First-principles data

C<sub>22</sub>H<sub>14</sub>N<sub>2</sub> (space group P2<sub>1</sub>/c), at 6 GPa / r²SCAN+D3(BJ) / maximum first-shell bond length around nitrogen: 1.010 Å / (V − V<sub>0</sub>)/V<sub>0</sub>: -17.67 %
intermetallic Ag<sub>5</sub>Au<sub>2</sub> (space group I4/mmm), under biaxial strain of -1% in the (100) plane / HISS (remark: doubtful: the k-mesh, or the interpolation on it, may be too coarse) / DOS within ~0.2 eV of E<sub>F</sub>: 0.182 states/eV per atom
KLiHgAs (potassium lithium mercury arsenide) (space group R3m) / HSE06 / DOS within ~0.2 eV of E<sub>F</sub>: 0.535 states/eV per atom / ⟨v<sub>F</sub>⟩: 3.764 10⁵ m/s
Hg<sub>3</sub>Zn<sub>2</sub>S<sub>5</sub> (mercury zinc sulfide) (space group R3m), under biaxial strain of +1% in the (11-20) plane / MACE-MPA-0+D3(BJ) (machine-learned potential) / atomic volume: 23 Å³/atom
Pd<sub>2</sub>VMo<sub>2</sub>Se<sub>10</sub> (palladium vanadium molybdenum selenide) (space group P-3m1) / r²SCAN+rVV10 / magnetic moment: 0.1 Bohr magnetons per atom
ScAgSe<sub>2</sub> (scandium silver selenide) (space group P-3m1), under biaxial strain of +2.25% in the (10-10) plane / HSE06 / theoretical E<sub>gap</sub>: 1.4 eV
Hf8Si (space group I4/mmm) / MACE-MPA-0 (machine-learned potential) / wavenumber of the lowest-lying optical phonon at the Brillouin zone centre (negative if imaginary): 54.15 cm-1
monosilane (SiH<sub>4</sub>) (space group C2/c), at 8 GPa / MACE-MPA-0+D3(BJ) (machine-learned potential) / atomic volume: 8 Å³/atom
SrGeTe2 (space group P4/mmm) / r²SCAN+SOC / hole eff. mass (directional harmonic avg.): 0.401 m0
Ta6W5Ru (space group Immm) / SOGGA11 / DOS within ~0.4 eV of E<sub>F</sub>: 0.572 states/eV per atom
γ′-Ni3Al (space group Pm-3m), +2% biaxial strain in the (001) plane, other dimensions held / AM05 / magnetic moment: 0.2 Bohr magnetons per atom [lab value: unstrained Ni3Al (L12, Pm-3m): saturation moment per atom = 0.0575 μB]
LaAu<sub>2</sub>GaO<sub>4</sub> (lanthanum gold gallium oxide) (space group C2/m) / SevenNet-l3i5 (machine-learned potential) / atomic volume: 16 Å³/atom